According to r2SCAN, AcCo2As2 (I4/mmm) (remark: the magnetic order is undecided) has a largest atomic moment of 1.01 μB, a magnetisation of 0.25 T, a size of the spin polarisation at Fermi level of 14 % and a lead of parallel spins over the best other order of 2.4 meV per magnetic atom.
At the r²SCAN+rVV10 level, HfAs (P-6m2, hexagonal) shows a largest atomic moment of 0.31 μB, a magnetisation of 0.22 T, a size of the spin polarisation at Fermi level of 1 % and a lead of parallel spins over the best other order of 54 meV per magnetic atom.
At the r2SCAN level, CeOs2RhB2 (Cmmm) shows a largest atomic moment of 0.48 μB, a magnetisation of 0.07 T, a size of the spin polarisation at Fermi level of 50 % and a lead of parallel spins over the best other order of 0.0 meV per magnetic atom.
At the r²SCAN+rVV10 level, gadolinium oxychloride (Pmmn, orthorhombic) shows a largest atomic moment of 6.84 μB, a magnetisation of 0.00 T and a lead of parallel spins over the best other order of -5 meV per magnetic atom.